Calculated properties

- monoclinic hafnium oxide, Cu_i–Al_Hf pair, in its lowest form at each charge: DD-r2SCAN (remark: not checked against measurements) relaxation volume (charge +2, Fermi level at the valence band top) 0.4 Å³, relaxation volume (charge +2, Fermi level at the conduction band bottom) 2.9 Å³, slope of the formation energy with tensile biaxial strain in the (001) plane (charge +2, Fermi level at the valence band top) 55 meV/%, slope of the formation energy with tensile strain under uniaxial stress along [100] (charge +2, Fermi level at the valence band top) 20 meV/%
- magnesium oxide in Fm-3m, Pd_Mg center, net spin 0 μB at charge +2 and 1 μB at charge +1: DFT (r2SCAN) mass-weighted displacement ΔQ between the charge states (+2/+1) 1.37 amu^½ Å, largest displacement of an atom between the charge states (+2/+1) 0.19 Å
- rhombohedral lanthanum aluminate, Cl_i center: DFT (r2SCAN) (remark: the guest may have taken a host atom's site) Bader charge of the Cl atom (defect charge +1) -0.83 e, Bader charge of the Cl atom (defect charge -1) -0.83 e
- a-InGaO (In:Ga = 1:5), O atom (neighbours Ga at 1.89 Å (which has 3 O), Ga at 1.90 Å (5 O), Ga at 1.93 Å (5 O); 2.57 Å from the defect) at an O vacancy with one H 2.1 Å away (charge 0; as H on metal; the missing O was bonded to 3 Ga; the metals nearest to the vacant site are Ga at 1.7 Å, Ga at 2.2 Å, Ga at 2.4 Å, Ga at 3.2 Å and Ga at 3.4 Å): LAK on r2SCAN geometries (remark: not checked against measurements; a learned potential made the glass; this form is never the stable one in HSE06) isotropic ¹⁷O hyperfine coupling -65.4 MHz, principal ¹⁷O hyperfine value (smallest in size) -52.2 MHz, principal ¹⁷O hyperfine value (middle in size) -52.9 MHz, principal ¹⁷O hyperfine value (largest in size) -91.1 MHz
- a-InGaO (In:Ga = 3:1), In atom (bonded to 6 O; 3.60 Å from the defect) at an O vacancy (charge 0; the missing O was bonded to 3 In and 1 Ga; nearest metals In at 1.7 Å, In at 2.0 Å, Ga at 2.4 Å, In at 2.7 Å and In at 3.6 Å): LAK on r2SCAN geometries (remark: such values missed their lab check, which had only other elements; a learned potential made the glass) quadrupole coupling C_Q of ¹¹⁵In 189 MHz
- am-Ga2O3, O atom (bonded to 3 Ga; 3.43 Å from the defect) (the lower in coupling of 2 such) at interstitial H (charge -1; as H on metal; nearest metals Ga at 1.7 Å, Ga at 1.8 Å, Ga at 2.6 Å, Ga at 2.9 Å and Ga at 3.2 Å): LAK on r2SCAN geometries (remark: such values missed their lab check; a learned potential made the glass; usually not the lowest form at this charge) quadrupole coupling C_Q of ¹⁷O 3.79 MHz
- Mo(111) slab with a single Mg-for-Mo substitution at 5.2 Å depth: BEEF-vdW on rescaled rev-vdW-DF2 geometries (remark: the same calculation in rev-vdW-DF2 missed its lab check on pure metals) substitution energy (Mg taken from solid Mg, Mo returned to solid Mo) 1.27 eV
- Nb5B6 in Cmmm, with the a axis shorter than b: DFT (r2SCAN) (remark: not checked against measurements) share of the projected density of states at the Fermi level (Nb s orbitals) 1 %, share of the projected density of states at the Fermi level (Nb p orbitals) 1 %, share of the projected density of states at the Fermi level (Nb d orbitals) 85 %, share of the projected density of states at the Fermi level (B s orbitals) 1 %, share of the projected density of states at the Fermi level (B p orbitals) 13 %